Pa3Pt2CuP3 (P-6m2) was studied in r²SCAN, where its largest atomic moment equals 0.41 μB, its magnetisation equals 0.07 T and its size of the spin polarisation at Fermi level equals 68 %. MnTi2Br6 (P-31m) was studied in r2SCAN+U+rVV10, where its largest atomic moment equals 4.55 μB, its magnetisation equals 0.00 T and its lead of parallel spins over the best other order equals -14 meV per magnetic atom.